Q: What does PBEsol give for the band of the antisymmetric C-H stretch of CH2 bonded to two C (mixed with the antisymmetric C-H stretch of CH2 bonded to C and Si; antisymmetric C-H stretch of CH3 bonded to C; one mode per cell) at the reacting site after the step N-H* + Si(nPr)Cl3 → N-Si(nPr)Cl2* + HCl on β-Si3N4(0001) with 6.0 NH2 and 6.0 NH per nm² (1.5 nm² cell) (remark: not checked against measurements; the product may have lower forms)?
A: The infrared intensity (per cell, field normal to the surface) is 1.0 km/mol.

Q: What does PBEsol give for the band of the bend of OH bonded to Mo and Si (one mode per cell) at the reacting site after the step Mo(CO)6 → Mo(CO)5* + CO on α-cristobalite SiO2(101) with 4.9 single silanols per nm² (1.6 nm² cell) (remark: not checked against measurements; the product may have lower forms; rough, from few k-points)?
A: The infrared intensity (per cell, summed over both in-plane directions) is 170 km/mol.

Task: estimate the rev-vdW-DF2 result for the band of the Si-H stretch of SiH bonded to three Si (4 modes per cell) on NH<sub>2</sub>/H-terminated Si(100)-(2×1) (one of each per dimer, all NH<sub>2</sub> on the same side of the dimer row) (1.2 nm² cell) (remark: not checked against measurements).
Answer: infrared intensity (per cell, field normal to the surface) 86 km/mol

Task: estimate the r²SCAN+rVV10 result for the band of the O-H stretch of OH bonded to Mo (one mode per cell) at the reacting site after the step O-MoF5* + H2O → O-MoF4(OH)* + HF (earlier: MoF6 binds at O-H and loses F as HF) on hydroxylated α-Al2O3(0001), with 15.3 bridging OH per nm² (1.4 nm² cell) (remark: not checked against measurements; the product may have lower forms).
Answer: infrared intensity (per cell, field normal to the surface) 17 km/mol